DFT results

ordered Sn₀.₁₂₅Ge₀.₁₂₅Si₀.₇₅ [Amm2, No. 38], +1.6% uniaxial strain along [010] by r²SCAN -> volume 22.2 Å³ per atom
Cu₃Al [P4/mmm, No. 123], -3% uniaxial strain along [001] by PET-OMat-S (machine-learned potential) -> volume 12.4 Å³ per atom
Fe2Co3Pt3 [P-4m2] by EAM (force field) -> volume 12.4 Å³ per atom
GaAl₄BN₆ [Cm, No. 8] by GGA-PBE -> volume 10.0 Å³ per atom
PtNi₃ [Pmmm, No. 47] by MEAM (force field) -> volume 12.0 Å³ per atom
TiW2MoS8 [P3m1] by PBE+D3(BJ) -> volume 17.5 Å³ per atom
ordered Cd₀.₅Zn₀.₅Se [P3m1, No. 156] by PET-OMat-S (machine-learned potential) -> volume 26.7 Å³ per atom
Ga₂O₂Se [I4/mmm, No. 139] by MACE-MPA-0 (machine-learned potential) -> volume 13.9 Å³ per atom